Simulation summary

Task: estimate the MACE-MPA-0 (machine-learned potential) result for vanadium on the Sc site in B1 ScN (on 1 of 16 sublattice sites).
Answer: energy of substitution 2.02 eV

Task: estimate the PBE+D3(BJ) result for Sb on the W site (SbW) (site 2 of 4) in W4Se5Te3 (P3m1, No. 156) (on 1 of 12 sublattice sites).
Answer: energy of substitution 3.58 eV

Task: estimate the LDA result for Al on the Ir site (AlIr) (site 1 of 2) in tungsten iridium oxide (WIr3O8) (Immm, No. 71) (on 1 of 6 sublattice sites) (remark: doubtful: it includes the strain energy of another functional's geometry).
Answer: energy of substitution -5.85 eV

Task: estimate the r²SCAN result for Hf substituting for Y in rock-salt YN (Fm-3m) (1 in 16) (remark: doubtful).
Answer: energy of substitution -0.30 eV

Q: What does PBEsol give for Al on the Zn site (AlZn) (site 4 of 4) in magnesium zinc oxide (MgZn2O3) (P3m1, No. 156) (on 1 of 12 sublattice sites) (remark: doubtful)?
A: The energy of substitution is -2.61 eV.

Q: What does PBE+D3(BJ) give for As on the S site (AsS) in MoTaS2Se2 (P-6m2, No. 187) (on 1 of 8 sublattice sites)?
A: The energy of substitution is 2.37 eV.

Q: What does revPBE+D3(BJ) give for S on the N site (SN) in willemite-II Si3N4 (on 1 of 16 sublattice sites) (remark: doubtful: it includes the strain energy of another functional's geometry)?
A: The energy of substitution is 4.88 eV.

Q: What does MACE-MPA-0 (machine-learned potential) give for Zn substituting for Ga (site 2 of 2) in Ga3Al2As5 (Cm) (1 in 9)?
A: The energy of substitution is 0.44 eV.

Task: estimate the PW91 result for In on the Ga site (InGa) (next to 4 As) in Ga3As2Sb (I-4m2, No. 119) (on 1 of 15 sublattice sites) (remark: doubtful: it includes the strain energy of another functional's geometry).
Answer: energy of substitution 0.19 eV

Task: estimate the r²SCAN result for Cd on the Al site (CdAl) in intermetallic CoCuAl2 (P4/mmm, No. 123) (on 1 of 16 sublattice sites) (remark: doubtful: it includes the strain energy of another functional's geometry).
Answer: energy of substitution 1.08 eV

Q: What does PET-MAD-S 1.6 (machine-learned potential) give for B on the Si site (BSi) (site 2 of 4) in Ge2Si (Pm, No. 6) (on 1 of 8 sublattice sites)?
A: The energy of substitution is 0.53 eV.

Q: What does r²SCAN give for Mn on the Ag site (MnAg) in lithium silver gallium telluride (LiAgGa2Te4) (I-4, No. 82) (on 1 of 4 sublattice sites)?
A: The energy of substitution is 0.33 eV.

Task: estimate the SCAN result for As substituting for Ge in GeSi7 (Amm2) (1 in 4) (remark: doubtful: it includes the strain energy of another functional's geometry).
Answer: energy of substitution 0.36 eV

Q: What does PBEsol give for Ga on the Ge site (GaGe) (site 1 of 8) in Ge4Si (Cm, No. 8) (on 1 of 24 sublattice sites) (remark: doubtful: it includes the strain energy of another functional's geometry)?
A: The energy of substitution is 0.18 eV.

Q: What does SevenNet-l3i5 (machine-learned potential) give for N on the B site (NB) in perovskite-type Rh3LaB (on 1 of 8 sublattice sites)?
A: The energy of substitution is 1.35 eV.

Q: What does r²SCAN give for Sn on the Ge site (SnGe) in WGeSi (I4mm, No. 107) (on 1 of 9 sublattice sites)?
A: The energy of substitution is 1.22 eV.